Relaxed structures from a DFT study of these cases:
- the reaction La(CF3COO)* + F* + CF3COOH(g) → La(CF3COO)2* + HF(g) at a top La atom (originally bonded to 9 F) on LaF3(0001)
- the reaction La(CF3COO)2* + F* → La vacancy + LaF(CF3COO)2(g) at a top La atom (originally bonded to 9 F) on LaF3(0001)
- the reaction La* + 3 F* → La vacancy + LaF3(g) at a top La atom (originally bonded to 9 F) on LaF3(0001)
- the reaction La* + 3 F* + 2 CF3COOH(g) → La vacancy + LaF(CF3COO)2(g) + 2 HF(g) at a top La atom (originally bonded to 9 F) on LaF3(0001)
- the etch reaction LaF3(s) + 2 CF3COOH(g) → LaF(CF3COO)2(g) + 2 HF(g) of bulk LaF3 (P-3c1)
- a top La atom (originally bonded to 9 F) carrying 1 CF3COO (the surface has 1 F fewer) on LaF3(0001)
- a top La atom (originally bonded to 9 F) carrying 2 CF3COO (the surface has 2 F fewer) on LaF3(0001)

They can include metastable forms and reference structures, such as a clean host or a free molecule. Learned potentials proposed many of the starting structures, and made any amorphous part.

A slab (4 C, 85 F, 27 La and 4 O atoms), relaxed in r2SCAN+rVV10 with the first 24 atoms held:
120
Lattice="12.3864 0 0 6.1932 10.727 0 0 0 30" pbc="T T F"
F 9.851 0.834 6.003
F 6.738 0.966 6.004
F 1.99 1.778 6.003
F 3.66 4.408 6.004
F 12.938 4.535 6
F 8.18 5.353 6.004
F 9.845 7.982 6
F 6.738 8.114 6.003
F 14.376 8.937 6
F 10.323 3.577 6.57
F 16.513 7.152 6.57
F 10.322 10.725 6.57
F 0 0 7.025
F 6.193 3.575 7.03
F 12.386 7.151 7.018
La 8.314 2.275 7.205
La 4.007 2.389 7.205
La 12.455 2.486 7.204
La 14.505 5.848 7.205
La 10.198 5.968 7.205
La 6.259 6.062 7.205
La 8.312 9.424 7.204
La 16.392 9.543 7.204
La 12.455 9.638 7.205
F 14.446 3.579 8.01
F 8.26 7.154 8.016
F 14.453 10.721 8.014
F 2.268 0.901 8.402
F 5.837 1.156 8.436
F 10.472 1.507 8.409
F 8.47 4.477 8.411
F 12.025 4.721 8.405
F 4.272 5.093 8.423
F 14.669 8.054 8.404
F 5.841 8.317 8.4
F 10.462 8.679 8.408
F 8.128 2.118 9.606
F 12.661 2.368 9.611
F 3.948 2.632 9.602
F 14.277 5.735 9.606
F 6.486 5.981 9.598
F 10.218 6.214 9.598
F 8.107 9.319 9.618
F 12.665 9.496 9.607
F 16.392 9.772 9.628
F 4.147 0.021 10.38
F 10.303 3.568 10.367
F 4.132 7.13 10.35
La 2.11 1.212 10.828
La 10.272 1.222 10.844
F 6.185 3.584 10.786
La 12.358 4.72 10.826
La 8.29 4.79 10.829
La 6.181 8.29 10.818
La 14.501 8.346 10.822
La 10.295 8.387 10.829
La 6.207 1.164 10.885
La 4.081 4.774 10.852
F 18.574 10.72 10.94
F 12.389 7.152 10.963
F 8.271 7.165 11.249
F 14.426 3.586 11.281
F 14.449 10.7 11.29
F 10.414 5.669 12.045
F 4.267 2.17 12.062
F 12.071 2.439 12.074
F 8.345 2.621 12.067
F 5.893 5.962 12.061
F 14.674 6.188 12.054
F 16.615 9.178 12.105
F 12.091 9.613 12.062
F 8.501 9.791 12.092
F 10.057 0.853 13.221
F 1.914 1.566 13.22
F 8.121 5.131 13.228
F 6.631 8.269 13.203
F 3.89 4.503 13.326
F 12.672 4.846 13.262
F 10.262 8.056 13.267
F 14.238 8.515 13.28
F 6.488 1.172 13.364
F 10.31 3.529 13.683
F 4.121 0.034 13.782
F 4.186 7.12 13.792
La 14.542 6.011 14.433
La 4.009 2.318 14.505
La 8.36 2.391 14.538
La 12.319 2.454 14.478
La 10.307 5.81 14.453
La 6.251 6.11 14.457
La 16.446 9.444 14.501
La 12.261 9.525 14.453
La 8.35 9.551 14.492
F 18.562 10.716 14.495
F 6.16 3.645 14.583
F 12.387 7.117 14.811
F 14.388 3.65 15.043
F 8.327 7.165 15.06
F 14.385 10.644 15.052
F 2.352 0.898 15.636
F 10.418 1.618 15.631
F 8.727 4.476 15.623
F 5.797 8.234 15.621
F 11.798 4.457 15.692
F 14.977 7.957 15.706
F 10.331 8.928 15.691
O 5.607 0.868 15.943
O 4.242 5.359 15.945
C 6.491 1.098 16.828
C 4.568 4.505 16.833
O 7.306 2.017 16.852
O 4.276 3.313 16.876
F 6.585 5.643 17.236
F 12.796 9.513 17.29
C 6.552 0.004 17.922
C 5.519 5.09 17.906
F 4.937 6.068 18.596
F 5.462 0.01 18.684
F 7.623 0.096 18.689
F 5.992 4.187 18.741

A slab (4 C, 85 F, 27 La and 4 O atoms), relaxed in r2SCAN+rVV10 with the first 24 atoms held:
120
Lattice="12.3864 0 0 6.1932 10.727 0 0 0 30" pbc="T T F"
F 9.851 0.834 6.003
F 6.738 0.966 6.004
F 1.99 1.778 6.003
F 3.66 4.408 6.004
F 12.938 4.535 6
F 8.18 5.353 6.004
F 9.845 7.982 6
F 6.738 8.114 6.003
F 14.376 8.937 6
F 10.323 3.577 6.57
F 16.513 7.152 6.57
F 10.322 10.725 6.57
F 0 0 7.025
F 6.193 3.575 7.03
F 12.386 7.151 7.018
La 8.314 2.275 7.205
La 4.007 2.389 7.205
La 12.455 2.486 7.204
La 14.505 5.848 7.205
La 10.198 5.968 7.205
La 6.259 6.062 7.205
La 8.312 9.424 7.204
La 16.392 9.543 7.204
La 12.455 9.638 7.205
F 8.259 0.003 8.011
F 2.067 3.576 8.013
F 8.252 7.146 8.014
F 2.249 0.91 8.423
F 5.85 1.167 8.426
F 10.467 1.522 8.41
F 8.475 4.473 8.42
F 12.036 4.738 8.401
F 4.278 5.086 8.388
F 14.637 8.061 8.387
F 5.845 8.313 8.387
F 10.484 8.641 8.405
F 8.137 2.16 9.633
F 12.636 2.416 9.614
F 3.995 2.614 9.619
F 14.331 5.728 9.6
F 6.454 5.947 9.614
F 10.189 6.165 9.615
F 8.151 9.278 9.599
F 12.654 9.561 9.629
F 16.357 9.761 9.601
F 16.518 7.162 10.32
F 10.311 10.723 10.354
F 10.334 3.569 10.495
F 12.409 7.176 10.742
F 6.204 10.698 10.7
La 2.092 1.224 10.847
La 10.3 1.199 10.83
F 6.168 3.572 10.848
La 4.087 4.809 10.797
La 12.393 4.752 10.822
La 6.2 8.284 10.782
La 10.299 8.363 10.835
La 14.504 8.373 10.802
La 6.184 1.139 10.874
La 8.291 4.779 10.853
F 8.249 0.014 11.221
F 2.075 3.565 11.179
F 8.267 7.157 11.185
F 4.258 1.978 12.117
F 12.154 2.21 12.108
F 8.335 2.69 12.138
F 10.556 5.762 12.102
F 5.814 5.976 12.097
F 14.646 6.268 12.073
F 16.729 9.244 12.073
F 11.976 9.589 12.138
F 8.431 9.857 12.081
F 12.965 4.455 13.138
F 9.902 0.877 13.193
F 3.739 4.398 13.162
F 8.199 5.385 13.202
F 6.665 8.182 13.167
F 14.386 8.887 13.152
F 9.955 8.156 13.294
F 6.449 1.091 13.435
F 2.068 1.443 13.458
F 10.378 3.601 13.829
F 12.475 7.033 13.832
F 16.483 7.15 13.934
F 6.293 3.705 14.079
F 18.488 10.714 14.079
La 16.392 9.512 14.446
La 8.188 9.556 14.423
La 4.287 2.432 14.49
La 8.379 2.385 14.531
La 12.386 2.454 14.499
La 14.498 5.817 14.46
La 10.281 5.989 14.519
La 6.22 6.103 14.478
F 10.325 10.676 14.477
La 12.421 9.352 14.55
F 2.126 3.48 15.188
F 8.239 7.276 15.224
F 14.44 10.72 15.181
F 12.168 4.846 15.511
F 4.374 5.02 15.55
F 14.442 7.973 15.534
F 10.489 1.555 15.594
F 8.567 4.516 15.601
F 5.798 8.403 15.573
F 10.9 7.993 15.722
O 1.559 0.697 16.118
O 6.256 1.907 16.056
O 3.475 1.664 16.787
O 12.195 10.535 16.813
C 6.39 0.97 16.906
C 2.267 1.432 16.87
F 12.709 2.671 17.409
F 8.41 1.89 17.662
C 1.448 2.147 17.974
C 7.23 1.398 18.131
F 2.111 3.138 18.547
F 6.63 2.373 18.817
F 1.058 1.284 18.914
F 7.502 0.397 18.954

A slab (4 C, 85 F, 27 La and 4 O atoms), relaxed in r2SCAN+rVV10 with the first 24 atoms held:
120
Lattice="12.3864 0 0 6.1932 10.727 0 0 0 30" pbc="T T F"
F 9.851 0.834 6.003
F 6.738 0.966 6.004
F 1.99 1.778 6.003
F 3.66 4.408 6.004
F 12.938 4.535 6
F 8.18 5.353 6.004
F 9.845 7.982 6
F 6.738 8.114 6.003
F 14.376 8.937 6
F 10.323 3.577 6.57
F 16.513 7.152 6.57
F 10.322 10.725 6.57
F 0 0 7.025
F 6.193 3.575 7.03
F 12.386 7.151 7.018
La 8.314 2.275 7.205
La 4.007 2.389 7.205
La 12.455 2.486 7.204
La 14.505 5.848 7.205
La 10.198 5.968 7.205
La 6.259 6.062 7.205
La 8.312 9.424 7.204
La 16.392 9.543 7.204
La 12.455 9.638 7.205
F 14.446 3.577 8.015
F 8.258 7.155 8.021
F 14.454 10.722 8.018
F 2.276 0.903 8.403
F 5.838 1.151 8.431
F 10.465 1.513 8.41
F 8.473 4.48 8.408
F 12.027 4.718 8.403
F 4.268 5.095 8.42
F 14.671 8.057 8.403
F 5.839 8.308 8.401
F 10.457 8.68 8.407
F 8.11 2.137 9.607
F 12.659 2.349 9.61
F 3.974 2.638 9.602
F 14.273 5.739 9.602
F 6.479 5.957 9.601
F 10.223 6.218 9.596
F 8.092 9.329 9.617
F 12.665 9.491 9.604
F 16.407 9.78 9.627
F 4.128 7.133 10.338
F 4.146 0.015 10.367
F 10.31 3.571 10.35
La 2.113 1.204 10.831
La 10.277 1.229 10.848
La 12.36 4.722 10.825
La 8.296 4.783 10.828
La 6.173 8.291 10.822
La 14.498 8.346 10.821
La 10.295 8.383 10.83
La 6.2 1.162 10.882
F 6.186 3.585 10.87
La 4.084 4.781 10.85
F 12.389 7.151 10.973
F 18.573 10.721 10.992
F 14.429 3.58 11.28
F 8.263 7.164 11.252
F 14.454 10.706 11.292
F 10.4 5.669 12.038
F 14.678 6.176 12.047
F 4.231 2.143 12.058
F 12.075 2.47 12.069
F 8.393 2.606 12.066
F 5.885 6.003 12.062
F 16.589 9.169 12.1
F 12.099 9.62 12.056
F 8.52 9.771 12.086
F 10.15 0.86 13.238
F 1.878 1.49 13.239
F 8.102 5.116 13.221
F 6.581 8.331 13.224
F 6.488 1.198 13.341
F 3.909 4.498 13.317
F 12.655 4.875 13.257
F 10.291 8.056 13.264
F 14.222 8.49 13.272
F 10.299 3.544 13.681
F 4.14 0.034 13.767
F 4.173 7.108 13.785
La 10.306 5.819 14.45
La 14.531 6.007 14.43
La 12.273 9.524 14.449
La 4.014 2.316 14.499
La 8.35 2.404 14.543
La 12.287 2.446 14.474
La 6.243 6.109 14.458
La 16.464 9.422 14.497
La 8.364 9.579 14.489
F 6.158 3.646 14.614
F 18.565 10.715 14.644
F 12.385 7.119 14.836
F 14.376 3.631 15.001
F 8.32 7.186 15.024
F 14.404 10.65 15.008
F 8.713 4.5 15.62
F 2.425 0.89 15.662
F 10.385 1.681 15.656
F 11.802 4.459 15.684
F 14.967 7.963 15.695
F 5.753 8.174 15.65
F 10.337 8.938 15.687
O 5.638 0.883 15.911
O 4.22 5.345 15.942
C 6.485 1.105 16.835
C 4.548 4.496 16.832
O 7.327 1.998 16.878
O 4.261 3.302 16.876
F 6.569 5.623 17.239
F 12.819 9.538 17.313
C 6.456 0.023 17.94
C 5.494 5.084 17.906
F 4.915 6.072 18.584
F 11.479 10.711 18.567
F 7.426 0.151 18.827
F 5.956 4.185 18.752

A slab (4 C, 85 F, 27 La and 4 O atoms), relaxed in r2SCAN+rVV10 with the first 24 atoms held:
120
Lattice="12.3864 0 0 6.1932 10.727 0 0 0 30" pbc="T T F"
F 9.851 0.834 6.003
F 6.738 0.966 6.004
F 1.99 1.778 6.003
F 3.66 4.408 6.004
F 12.938 4.535 6
F 8.18 5.353 6.004
F 9.845 7.982 6
F 6.738 8.114 6.003
F 14.376 8.937 6
F 10.323 3.577 6.57
F 16.513 7.152 6.57
F 10.322 10.725 6.57
F 0 0 7.025
F 6.193 3.575 7.03
F 12.386 7.151 7.018
La 8.314 2.275 7.205
La 4.007 2.389 7.205
La 12.455 2.486 7.204
La 14.505 5.848 7.205
La 10.198 5.968 7.205
La 6.259 6.062 7.205
La 8.312 9.424 7.204
La 16.392 9.543 7.204
La 12.455 9.638 7.205
F 8.253 0.007 8.005
F 2.073 3.574 8.005
F 8.251 7.143 8.006
F 2.264 0.901 8.433
F 5.834 1.155 8.425
F 10.472 1.527 8.429
F 8.482 4.466 8.424
F 12.04 4.753 8.403
F 4.277 5.103 8.402
F 14.629 8.053 8.389
F 5.837 8.309 8.413
F 10.487 8.644 8.392
F 8.106 2.162 9.626
F 12.678 2.459 9.606
F 4.017 2.634 9.616
F 14.343 5.715 9.601
F 6.46 5.924 9.615
F 10.166 6.17 9.611
F 8.173 9.237 9.596
F 12.653 9.567 9.622
F 16.304 9.761 9.593
F 16.521 7.179 10.383
F 10.296 10.718 10.406
F 10.353 3.557 10.482
F 6.198 10.708 10.576
F 12.396 7.164 10.725
La 12.41 4.74 10.829
La 4.102 4.819 10.816
La 6.216 8.3 10.819
La 10.285 8.346 10.805
La 14.489 8.373 10.798
La 6.179 1.142 10.859
La 2.067 1.229 10.854
La 10.292 1.186 10.862
La 8.308 4.76 10.866
F 6.177 3.57 10.95
F 2.107 3.571 11.24
F 8.248 7.126 11.235
F 8.237 0.021 11.257
F 4.225 2.029 12.086
F 12.203 2.173 12.083
F 8.403 2.638 12.111
F 10.516 5.744 12.089
F 5.866 6.009 12.079
F 14.588 6.225 12.063
F 16.752 9.379 12.051
F 12.031 9.552 12.112
F 8.308 9.828 12.064
F 12.936 4.482 13.148
F 14.385 8.891 13.13
F 9.858 8.061 13.168
F 10.08 0.937 13.285
F 3.94 4.449 13.252
F 8.109 5.143 13.291
F 6.55 8.277 13.261
F 6.45 1.211 13.399
F 2.019 1.408 13.442
F 10.407 3.663 13.739
F 16.419 7.194 13.706
F 12.412 7.115 13.955
F 10.367 10.632 13.979
La 4.211 2.276 14.436
La 8.322 9.503 14.432
La 16.416 9.476 14.447
La 12.334 2.479 14.524
La 14.485 5.851 14.472
La 10.255 6.004 14.506
La 6.054 6.107 14.476
La 12.453 9.461 14.501
F 6.19 10.687 14.512
La 8.43 2.506 14.56
F 6.185 3.649 14.642
F 8.265 0.021 15.125
F 2.194 3.473 15.121
F 8.144 7.21 15.161
F 12.179 4.89 15.517
F 14.488 8.03 15.501
F 10.585 8.368 15.557
F 10.41 1.8 15.682
F 8.85 4.536 15.717
F 4.144 5.424 15.68
F 5.544 8.169 15.678
O 5.693 0.823 16.012
O 2.659 0.728 16.072
C 6.612 1.104 16.844
C 1.99 1.492 16.835
O 13.165 1.699 16.822
O 7.332 2.099 16.862
F 3.972 2.762 17.227
F 12.844 9.506 17.344
C 6.833 0.008 17.917
C 2.857 2.27 17.86
F 8.053 0.032 18.427
F 2.223 3.299 18.393
F 3.286 1.466 18.832
F 5.944 0.12 18.904

A molecule (4 C, 7 F, 1 La and 4 O atoms), relaxed in r2SCAN+rVV10:
16
pbc="F F F"
La 0.614 -0.047 -1.293
F 1.515 -0.111 -3.155
O -1.498 1.233 -1.184
C -2.168 0.169 -1.153
C -3.708 0.261 -1.046
F -4.146 1.495 -1.279
F -4.082 -0.096 0.193
F -4.288 -0.57 -1.915
O -1.663 -0.984 -1.179
O 1.805 -1.261 0.501
C 2.23 -0.18 0.981
C 3.148 -0.219 2.225
F 4.334 0.327 1.927
F 2.596 0.489 3.218
F 3.349 -1.462 2.652
O 1.96 0.957 0.509
